Y4Ga2O [P21/m], (011) surface | DFT-r2SCAN | vacuum work function: 3.41 eV
LaMg4Sn2 intermetallic [P42/mnm, #136], (221) face | DFT-r2SCAN | r2SCAN molecular adsorption energy of CH4: -0.27 eV